First-principles data

We ran HSE06 (partly with r2SCAN force constants) + T-matrix and Boltzmann transport on Au_Zn in wurtzite zinc monoxide (P63mc) (q = -1, Au displaced from the lattice site, without electron-phonon scattering, isotropic average) (remark: the same calculation in r2SCAN missed its lab check on dopants that give free carriers; the defect's scattering is probably a little low) and found that its k_L (300 K, defect conc. 1e17 cm⁻³) is 54.0 W/m·K, its phonon thermal conductivity at 300 K and a defect density of 1 × 10¹⁸ cm⁻³ is 52.4 W/m·K, its phonon contribution to the thermal conductivity at 300 K with 1 × 10¹⁹ defects per cm³ is 44.1 W/m·K, its phononic thermal conductivity at 300 K with 1 × 10²⁰ defects per cubic centimeter is 25.8 W/m·K and its lattice thermal conductivity κ_L (300 K, 1e21 defects/cm³) is 9.21 W/m·K.

We ran HSE06 (partly with r2SCAN force constants) + T-matrix and Boltzmann transport on Sb_B in zinc-blende boron nitride (q = +2, no scattering by free electrons or holes) (remark: the same calculation in r2SCAN missed its lab check on dopants that give free carriers; the defect's scattering is probably a little low; from a small supercell, whose images affect the defect strongly) and found that its k_L (300 K, defect conc. 1e17 cm⁻³) is 897 W/m·K, its phonon thermal conductivity at 300 K and a defect density of 1 × 10¹⁸ cm⁻³ is 853 W/m·K, its phonon contribution to the thermal conductivity at 300 K with 1 × 10¹⁹ defects per cm³ is 682 W/m·K, its phononic thermal conductivity at 300 K with 1 × 10²⁰ defects per cubic centimeter is 318 W/m·K and its lattice thermal conductivity κ_L (300 K, 1e21 defects/cm³) is 81.1 W/m·K.